Computed values

## CdV7F16 (space group Immm), (010) surface
r²SCAN+U results
specific surface energy: 0.78 J/m²

## Zn3Ti2O7 (space group Cmc21), (001) surface
r2SCAN results
remark: may be polar
specific surface energy: 2.31 J/m²